First-principles data

At the DFT (PBEsol) level, ordered Mg0.5Zn0.5GeO3 (R3, #146) (remark: doubtful: it includes the strain energy of another functional's geometry) shows an E_f of -1.97 eV/atom. At the r2SCAN meta-GGA level, Ti3Co3Ge2Si (P-6) shows an E_f of -0.61 eV/atom. At the r²SCAN+D3(BJ) level, TaNb2VO10 (Pm) shows an E_f of -2.81 eV/atom. As measured, LaCu5 (P6/mmm) has a formation enthalpy of -75.7 kJ/mol, or -0.131 eV/atom (298 K). According to TPSS, CaCu5-type LaCu5 (P6/mmm) (remark: doubtful: it includes the strain energy of another functional's geometry) has an E_f of -0.11 eV/atom. According to DFT (PBE), β-pyrochlore W2CsO6 has an E_f of -2.16 eV/atom. According to DFT (PBEsol), V2BiTaO10 (P4, #75) has an E_f of -2.08 eV/atom. At the SevenNet-0 (machine-learned potential) level, Al2LuLaO6 (I-42m, #121) shows an E_f of -3.31 eV/atom. According to r2SCAN meta-GGA, Al3P2Sb (P3m1) has an E_f of -0.50 eV/atom. At the PBE+rVV10L level, RuTiSr2O6 (I4/m, #87) shows an E_f of -2.57 eV/atom. At the PET-MAD-S 1.6 (machine-learned potential) level, AlPN2 (P-6m2) (remark: doubtful: it includes the strain energy of another functional's geometry) shows an E_f of 0.00 eV/atom. According to r2SCAN meta-GGA, ordered MoS0.5SeTe0.5 (Pm, #6) (remark: doubtful: it includes the strain energy of another functional's geometry) has an E_f of -0.68 eV/atom. According to DFT (PBE), NaTlZn2F6 (Pmm2) has an E_f of -2.40 eV/atom.